Calculated properties

- VSi2 (P6222), H trapped at a vacancy of Si, H next to 2 V and 1 Si: r²SCAN shortest H-V interatomic distance 1.84 Å, shortest H-Si interatomic distance 1.94 Å, off-center displacement of H from the vacancy at the nearest ideal Si site 1.06 Å
- V2AlC (P63/mmc), H trapped at a vacancy of Al, H next to 3 V: r²SCAN shortest H-V interatomic distance 1.88 Å, off-center displacement of H from the vacancy at the nearest ideal Al site 1.25 Å